Calculated properties

Q: What does SCAN+rVV10 give for H₂HgNCl (Pmma, no. 51) (uniaxial strain ε = +1% along [010])?
A: The energy relative to the unstrained cell is 0.276 meV/atom and the uniaxial stress, positive in tension is 0.229 GPa.

Q: What does MACE-MPA-0 (machine-learned potential) give for PtCu2Ga (P4/mmm)?
A: The energy of formation is -0.33 eV/atom.

Task: estimate the PET-OMat-S (machine-learned potential) result for Bi₂BeCs₄ (R3̄m, no. 166).
Answer: elastic constant C44 3.03 GPa, Poisson's ratio (Hill average) 0.306, longitudinal speed of sound in a polycrystal 1.797 km/s, transverse speed of sound in a polycrystal 0.951 km/s and elastic Debye temperature 83.45 K

Task: estimate the HSE06 hybrid DFT result for Zn₃Ca₂SrBa₆ (Cmm2, no. 35).
Answer: density of states within about 0.4 eV of the Fermi level 1.001 states/eV per atom